Computed values

LAK predicts that AlW3 (P4/mmm) has a DOS within ~0.2 eV of EF of 0.687 states/eV per atom and a ⟨vF⟩ of 5.102 10⁵ m/s.
r²SCAN+SOC predicts that Hf2ZnN (P63/mmc) (at 3 GPa) has a DOS within ~0.2 eV of EF of 0.372 states/eV per atom.